DFT results

Crystal, Space group, Theory, Remark, Result
Pb2SnGeTe4, Imma, r²SCAN+rVV10, -, density 7.35 g/cm³; energy above competing phases 35 meV/atom; cohesive energy 3.27 eV/atom
monoclinic FeSi₂O₆, C2/c, r²SCAN+U, -, formation energy -2.5 eV per atom
triclinic Nb₂TiO₅, P1̄, r²SCAN+U, -, volume 12 Å³ per atom
monoclinic YEuCsF₇, Cm, r²SCAN+rVV10, the magnetic order is undecided, largest atomic moment 5.88 μB; magnetisation 0.39 T